Relaxed structures from a DFT study of interstitial B at the 30° Shockley partial in C (Fd-3m)

They can include metastable forms and reference structures, such as a clean host or a free molecule. Learned potentials proposed many of the starting structures, and made any amorphous part.

The defect in the dipole's cell (BC576, charge +1), relaxed in r2SCAN:
577
Lattice="13.4648 -12.3769 0.6472 12.7765 12.3769 -0.4994 0 0 10.0687" pbc="T T T"
C 7.854 5.922 -0.177
C 10.808 3.852 -0.055
C 16.608 4.385 -0.066
C 12.253 5.909 -0.054
C 16.603 5.915 -0.081
C 9.328 6.43 -0.114
C 18.048 6.432 -0.124
C 9.345 7.98 -0.101
C 10.824 8.484 -0.051
C 9.397 1.783 -0.021
C 13.762 1.8 0.021
C 10.841 2.31 -0.013
C 15.194 2.322 0.002
C 15.17 3.861 -0.035
C 12.261 4.368 -0.042
C 13.707 6.422 -0.049
C 13.719 7.961 -0.038
C 15.17 8.471 -0.045
C 10.875 10.027 -0.009
C 15.197 10.01 -0.012
C 12.347 10.544 0.021
C 8.113 -0.293 0.136
C 12.386 -0.263 0.091
C 9.503 0.237 0.08
C 13.815 0.256 0.075
C 8.139 -1.856 0.209
C 16.816 -1.79 0.187
C 18.374 -4.354 0.314
C 6.733 -3.944 0.314
C 6.733 -2.457 0.304
C 5.277 -4.429 0.375
C 19.853 -3.814 0.384
C 19.835 -2.221 0.366
B 20.604 0.164 0.403
C 3.854 -1.86 0.465
C 21.473 -1.793 0.557
C 3.889 -0.281 0.556
C 2.511 0.252 0.617
C 21.899 -0.302 0.697
C 2.633 1.816 0.737
C 25.913 -0.264 0.752
C 24.514 0.265 0.775
C 4.131 2.318 0.802
C 4.161 3.865 0.864
C 21.657 2.362 0.99
C 21.674 3.9 1.006
C 5.642 4.361 0.978
C 7.118 6.45 1.044
C 8.603 3.844 1.14
C 18.767 4.434 1.13
C 18.77 5.942 1.118
C 6.025 -0.437 1.201
C 7.18 1.746 1.156
C 20.155 1.969 1.158
C 8.634 2.296 1.189
C 17.34 2.354 1.231
C 12.995 3.855 1.23
C 17.331 3.889 1.189
C 10.066 4.366 1.179
C 14.44 4.372 1.222
C 10.06 5.913 1.165
C 14.432 5.909 1.208
C 11.525 6.424 1.197
C 15.879 6.424 1.19
C 11.541 7.966 1.211
C 15.887 7.955 1.195
C 13.004 8.478 1.23
C 11.649 0.251 1.341
C 15.958 0.268 1.336
C 11.584 1.795 1.273
C 15.919 1.815 1.271
C 13.025 2.314 1.267
C 13.045 10.02 1.269
C 14.5 10.536 1.274
C 11.771 -10.543 1.372
C 13.219 -10.026 1.378
C 13.243 -8.484 1.426
C 14.703 -7.974 1.445
C 13.226 -3.863 1.447
C 13.188 -2.322 1.416
C 10.282 -1.817 1.423
C 14.625 -1.803 1.412
C 10.221 -0.273 1.366
C 14.546 -0.257 1.351
C 18.7 -0.182 1.407
C 7.344 0.202 1.353
C 10.347 -7.967 1.467
C 10.348 -6.432 1.481
C 14.71 -6.431 1.466
C 11.796 -5.917 1.461
C 16.172 -5.919 1.5
C 11.781 -4.379 1.455
C 16.158 -4.373 1.493
C 8.882 -3.884 1.499
C 17.618 -3.849 1.534
C 8.857 -2.347 1.468
C 17.572 -2.304 1.495
C 19.016 -1.735 1.534
C 19.115 -6.448 1.621
C 7.45 -5.935 1.565
C 7.447 -4.417 1.559
C 6.008 -1.91 1.551
C 19.931 0.507 1.616
C 20.592 -4.356 1.685
C 4.555 -3.916 1.659
C 4.573 -2.393 1.671
C 22.082 -3.872 1.79
C 22.131 -2.331 1.841
C 4.739 0.213 1.792
C 23.636 -1.825 1.909
C 1.797 -0.271 1.859
C 0.387 0.258 1.891
C 23.782 -0.257 2.029
C 22.396 0.266 2.04
C 4.865 1.766 2.058
C 22.392 1.841 2.175
C 6.384 2.248 2.304
C 6.382 3.826 2.287
C 20.951 4.424 2.295
C 7.853 5.922 2.339
C 19.468 2.491 2.404
C 19.482 3.964 2.378
C 7.854 4.357 2.357
C 16.603 5.919 2.44
C 9.326 6.43 2.404
C 18.048 6.44 2.398
C 9.341 7.981 2.417
C 9.388 1.782 2.5
C 13.762 1.801 2.543
C 18.046 1.868 2.501
C 10.838 2.308 2.507
C 15.193 2.325 2.523
C 10.806 3.851 2.463
C 15.169 3.864 2.486
C 12.26 4.367 2.477
C 16.607 4.39 2.455
C 12.253 5.909 2.464
C 13.708 6.422 2.47
C 13.721 7.962 2.48
C 10.819 8.484 2.468
C 15.175 8.473 2.473
C 10.866 10.026 2.513
C 15.21 10.014 2.505
C 12.337 10.543 2.543
C 13.924 -10.55 2.623
C 12.391 -0.262 2.613
C 16.654 -0.244 2.641
C 9.463 0.239 2.611
C 13.817 0.257 2.599
C 18.005 0.293 2.607
C 11.053 -10.018 2.656
C 15.392 -10.034 2.651
C 11.07 -8.48 2.702
C 15.425 -8.491 2.704
C 12.521 -7.968 2.695
C 12.524 -6.429 2.714
C 13.978 -5.917 2.72
C 9.613 -4.389 2.745
C 13.962 -4.376 2.715
C 11.051 -3.868 2.714
C 15.413 -3.861 2.73
C 11.018 -2.328 2.684
C 15.369 -2.321 2.698
C 8.116 -1.837 2.731
C 12.451 -1.807 2.664
C 16.806 -1.792 2.712
C 8.021 -0.302 2.664
C 16.898 -7.987 2.755
C 8.179 -6.438 2.797
C 16.908 -6.435 2.776
C 9.624 -5.921 2.753
C 18.378 -5.923 2.843
C 18.373 -4.36 2.828
C 6.713 -3.899 2.837
C 6.7 -2.355 2.826
C 5.273 -4.417 2.897
C 19.849 -3.827 2.893
C 19.843 -2.255 2.872
C 3.889 -1.86 2.982
C 21.387 -1.777 3.071
C 3.995 -0.302 3.063
C 2.558 0.246 3.119
C 21.566 -0.226 3.238
C 20.221 0.44 3.16
C 2.644 1.811 3.25
C 25.889 -0.265 3.279
C 24.479 0.265 3.305
C 4.136 2.31 3.315
C 4.163 3.862 3.378
C 21.674 2.391 3.479
C 21.684 3.912 3.517
C 5.643 4.359 3.494
C 20.239 1.918 3.552
C 18.773 5.941 3.644
C 7.117 6.448 3.56
C 7.158 1.738 3.683
C 8.627 2.29 3.709
C 17.346 2.359 3.749
C 8.599 3.842 3.658
C 12.995 3.854 3.748
C 17.334 3.89 3.714
C 10.064 4.364 3.697
C 14.44 4.372 3.741
C 18.771 4.43 3.654
C 10.058 5.912 3.682
C 14.432 5.908 3.727
C 11.524 6.423 3.715
C 15.879 6.423 3.71
C 11.539 7.967 3.728
C 15.886 7.953 3.716
C 13.003 8.478 3.746
C 18.924 -0.203 3.791
C 11.586 1.795 3.79
C 15.923 1.815 3.798
C 13.026 2.314 3.786
C 13.043 10.02 3.783
C 14.501 10.536 3.788
C 11.755 -10.544 3.89
C 13.21 -10.027 3.897
C 13.239 -8.485 3.943
C 13.189 -2.321 3.937
C 10.284 -1.817 3.935
C 14.628 -1.802 3.935
C 10.227 -0.272 3.874
C 14.548 -0.257 3.888
C 7.269 0.201 3.938
C 11.652 0.251 3.853
C 15.963 0.269 3.87
C 10.35 -7.96 3.981
C 14.701 -7.973 3.963
C 10.351 -6.429 3.997
C 14.709 -6.43 3.984
C 11.797 -5.915 3.979
C 16.174 -5.918 4.017
C 11.782 -4.378 3.973
C 16.162 -4.37 4.01
C 8.883 -3.885 4.01
C 13.227 -3.862 3.965
C 17.627 -3.847 4.049
C 8.859 -2.347 3.98
C 17.593 -2.297 4.007
C 19.062 -1.743 4.029
C 19.115 -6.45 4.137
C 7.452 -5.936 4.074
C 7.448 -4.418 4.067
C 20.59 -4.362 4.2
C 4.551 -3.92 4.184
C 4.564 -2.401 4.209
C 5.984 -1.908 4.162
C 22.073 -3.868 4.303
C 22.105 -2.321 4.346
C 23.606 -1.82 4.418
C 1.802 -0.273 4.364
C 4.663 0.219 4.375
C 0.382 0.257 4.396
C 5.972 -0.435 4.525
C 23.706 -0.256 4.531
C 22.288 0.292 4.553
C 4.845 1.776 4.587
C 22.366 1.848 4.692
C 6.376 2.26 4.824
C 6.379 3.829 4.805
C 20.958 4.415 4.808
C 19.521 2.377 4.867
C 19.515 3.903 4.879
C 7.854 4.358 4.875
C 7.853 5.922 4.857
C 9.324 6.432 4.92
C 18.051 6.431 4.918
C 9.338 7.985 4.932
C 18.205 0.319 5.047
C 9.396 1.783 5.014
C 18.111 1.839 4.997
C 10.841 2.31 5.023
C 15.198 2.322 5.043
C 10.807 3.852 4.98
C 15.171 3.862 5.005
C 12.26 4.368 4.994
C 16.611 4.385 4.975
C 12.253 5.908 4.98
C 16.605 5.915 4.959
C 13.707 6.421 4.987
C 13.719 7.96 4.996
C 10.815 8.487 4.982
C 15.17 8.47 4.99
C 10.855 10.03 5.024
C 15.198 10.009 5.022
C 13.92 -10.551 5.136
C 12.386 -0.263 5.133
C 16.763 -0.247 5.133
C 9.503 0.237 5.116
C 13.816 0.255 5.12
C 13.764 1.8 5.062
C 12.332 10.544 5.054
C 11.041 -10.021 5.174
C 15.392 -10.037 5.165
C 11.065 -8.481 5.219
C 15.425 -8.493 5.219
C 12.518 -7.969 5.213
C 12.524 -6.429 5.232
C 13.979 -5.915 5.238
C 13.966 -4.373 5.232
C 11.05 -3.868 5.232
C 15.422 -3.857 5.247
C 11.016 -2.327 5.202
C 15.385 -2.313 5.213
C 8.139 -1.856 5.244
C 12.449 -1.807 5.182
C 16.842 -1.787 5.224
C 8.113 -0.293 5.171
C 16.899 -7.989 5.271
C 8.178 -6.438 5.315
C 16.909 -6.436 5.293
C 9.623 -5.922 5.271
C 9.611 -4.389 5.263
C 18.376 -4.361 5.346
C 6.733 -2.457 5.34
C 18.379 -5.924 5.36
C 5.278 -4.43 5.415
C 6.734 -3.944 5.351
C 19.849 -3.833 5.411
C 19.851 -2.264 5.395
C 3.855 -1.86 5.5
C 21.369 -1.787 5.59
C 3.891 -0.282 5.589
C 2.514 0.251 5.649
C 21.474 -0.247 5.738
C 25.88 -0.266 5.783
C 24.449 0.266 5.809
C 2.634 1.816 5.771
C 4.131 2.318 5.836
C 4.161 3.865 5.898
C 21.672 2.385 6.005
C 21.68 3.905 6.039
C 5.642 4.361 6.013
C 20.243 0.42 6.1
C 20.254 1.87 6.131
C 7.117 6.448 6.079
C 6.026 -0.437 6.236
C 7.18 1.746 6.19
C 8.634 2.296 6.224
C 8.603 3.845 6.174
C 17.348 3.873 6.223
C 10.065 4.366 6.213
C 18.788 4.395 6.164
C 10.059 5.913 6.198
C 14.433 5.908 6.243
C 18.781 5.923 6.155
C 11.524 6.423 6.229
C 15.88 6.423 6.225
C 11.54 7.966 6.241
C 15.888 7.954 6.23
C 11.584 1.794 6.308
C 15.945 1.808 6.304
C 13.026 2.313 6.303
C 17.375 2.336 6.262
C 12.995 3.854 6.265
C 14.441 4.371 6.258
C 13.004 8.477 6.261
C 13.044 10.019 6.297
C 14.501 10.536 6.303
C 11.745 -10.545 6.406
C 13.208 -10.029 6.412
C 14.637 -1.801 6.447
C 10.22 -0.273 6.401
C 14.573 -0.259 6.386
C 18.983 -0.228 6.424
C 7.344 0.202 6.388
C 11.648 0.25 6.377
C 16.012 0.266 6.368
C 13.238 -8.486 6.46
C 10.349 -7.964 6.501
C 14.701 -7.975 6.479
C 10.35 -6.432 6.515
C 14.71 -6.43 6.501
C 11.797 -5.916 6.496
C 16.175 -5.918 6.534
C 11.783 -4.378 6.489
C 16.165 -4.369 6.527
C 8.882 -3.887 6.534
C 13.229 -3.861 6.481
C 8.857 -2.348 6.503
C 13.193 -2.32 6.451
C 17.603 -2.298 6.529
C 10.282 -1.818 6.458
C 7.453 -5.943 6.6
C 7.447 -4.421 6.595
C 17.631 -3.847 6.568
C 6.009 -1.91 6.586
C 19.08 -1.76 6.569
C 19.115 -6.449 6.656
C 20.591 -4.361 6.721
C 4.556 -3.917 6.694
C 4.573 -2.393 6.706
C 22.075 -3.867 6.821
C 4.741 0.213 6.825
C 22.109 -2.317 6.87
C 23.607 -1.819 6.932
C 1.799 -0.272 6.881
C 0.389 0.258 6.909
C 23.706 -0.257 7.034
C 22.278 0.314 7.127
C 4.866 1.767 7.092
C 22.366 1.851 7.229
C 6.384 2.249 7.338
C 6.383 3.826 7.321
C 20.958 4.405 7.333
C 19.517 2.365 7.441
C 19.513 3.893 7.405
C 7.854 4.357 7.392
C 7.853 5.923 7.375
C 9.327 6.43 7.435
C 18.053 6.429 7.429
C 9.343 7.979 7.446
C 9.388 1.782 7.534
C 18.105 1.83 7.523
C 10.838 2.308 7.54
C 10.805 3.851 7.497
C 15.175 3.859 7.516
C 12.26 4.367 7.51
C 16.616 4.38 7.486
C 12.253 5.909 7.497
C 16.607 5.913 7.471
C 13.708 6.422 7.503
C 13.721 7.962 7.512
C 10.822 8.483 7.495
C 15.175 8.473 7.505
C 10.871 10.024 7.535
C 15.21 10.015 7.536
C 12.395 -0.263 7.643
C 16.749 -0.247 7.646
C 9.462 0.239 7.646
C 13.827 0.255 7.627
C 18.172 0.292 7.621
C 13.768 1.799 7.572
C 15.204 2.319 7.553
C 12.343 10.543 7.562
C 13.922 -10.55 7.652
C 11.043 -10.02 7.695
C 15.391 -10.034 7.682
C 11.065 -8.481 7.739
C 15.425 -8.491 7.737
C 12.519 -7.969 7.73
C 12.524 -6.429 7.749
C 13.965 -4.374 7.749
C 11.051 -3.869 7.748
C 11.019 -2.329 7.717
C 15.383 -2.315 7.728
C 12.453 -1.808 7.696
C 16.835 -1.79 7.74
C 8.021 -0.302 7.699
C 16.899 -7.987 7.789
C 8.179 -6.448 7.833
C 16.909 -6.435 7.811
C 9.624 -5.926 7.789
C 13.979 -5.916 7.754
C 9.612 -4.392 7.78
C 15.42 -3.858 7.763
C 8.116 -1.838 7.765
C 18.38 -5.922 7.879
C 5.275 -4.422 7.929
C 18.377 -4.359 7.866
C 6.714 -3.902 7.87
C 19.854 -3.83 7.936
C 6.7 -2.356 7.86
C 19.855 -2.26 7.924
C 3.889 -1.859 8.014
C 21.397 -1.782 8.127
C 3.995 -0.301 8.094
C 2.56 0.246 8.148
C 25.906 -0.265 8.277
C 21.571 -0.236 8.349
C 24.51 0.27 8.304
C 2.645 1.812 8.282
C 4.137 2.311 8.349
C 4.164 3.863 8.412
C 21.673 2.382 8.549
C 5.643 4.36 8.529
C 21.681 3.904 8.565
C 7.118 6.451 8.598
C 7.158 1.738 8.717
C 20.239 1.888 8.696
C 8.627 2.29 8.743
C 8.599 3.842 8.692
C 17.341 3.877 8.738
C 10.064 4.364 8.731
C 18.779 4.406 8.68
C 10.059 5.912 8.716
C 18.777 5.927 8.666
C 11.525 6.424 8.747
C 15.879 6.421 8.74
C 15.886 7.952 8.747
C 11.587 1.795 8.821
C 15.932 1.81 8.819
C 13.027 2.313 8.816
C 17.357 2.341 8.78
C 12.996 3.854 8.78
C 14.441 4.37 8.772
C 14.433 5.908 8.759
C 11.541 7.967 8.759
C 13.005 8.479 8.778
C 13.047 10.022 8.813
C 14.503 10.537 8.818
C 11.765 -10.543 8.919
C 13.215 -10.024 8.926
C 10.227 -0.272 8.907
C 14.56 -0.258 8.899
C 18.901 -0.215 8.91
C 11.653 0.25 8.883
C 15.985 0.265 8.882
C 20.276 0.392 8.949
C 13.241 -8.484 8.976
C 10.349 -7.964 9.022
C 14.703 -7.972 8.996
C 10.35 -6.432 9.033
C 14.71 -6.43 9.018
C 11.797 -5.916 9.013
C 11.783 -4.379 9.006
C 16.162 -4.371 9.044
C 8.883 -3.887 9.044
C 13.228 -3.862 8.998
C 8.858 -2.348 9.013
C 13.191 -2.321 8.967
C 17.588 -2.301 9.045
C 10.284 -1.818 8.968
C 14.631 -1.802 8.962
C 7.269 0.201 8.972
C 7.452 -5.943 9.107
C 16.174 -5.917 9.051
C 7.447 -4.422 9.1
C 17.625 -3.847 9.086
C 19.05 -1.749 9.08
C 19.116 -6.448 9.173
C 20.594 -4.355 9.24
C 4.551 -3.92 9.214
C 4.563 -2.401 9.241
C 5.983 -1.907 9.195
C 22.087 -3.876 9.336
C 22.138 -2.342 9.378
C 23.651 -1.828 9.439
C 1.807 -0.272 9.392
C 4.661 0.22 9.409
C 0.393 0.26 9.422
C 23.839 -0.261 9.52
C 5.971 -0.435 9.559
C 22.493 0.256 9.554
C 4.845 1.776 9.621
C 22.41 1.836 9.729
C 6.379 3.829 9.84
C 6.376 2.26 9.859
C 19.493 3.924 9.926
C 7.854 4.358 9.909
C 20.95 4.414 9.85
C 18.072 1.846 10.041
C 19.484 2.415 9.959
C 18.1 0.298 10.135
C 13.927 -10.55 10.168
C 11.06 -10.015 10.215
C 15.395 -10.035 10.198
C 12.522 -7.967 10.248
C 11.016 -2.327 10.234
C 15.374 -2.317 10.245
C 12.449 -1.807 10.213
C 16.702 -0.243 10.16
C 11.072 -8.479 10.256
C 15.427 -8.492 10.253
C 16.9 -7.988 10.305
C 12.525 -6.429 10.266
C 16.909 -6.434 10.327
C 9.622 -5.922 10.306
C 13.979 -5.916 10.272
C 9.61 -4.389 10.297
C 13.963 -4.375 10.266
C 11.049 -3.868 10.265
C 15.415 -3.859 10.28
C 8.176 -6.439 10.351
C 18.38 -5.921 10.395
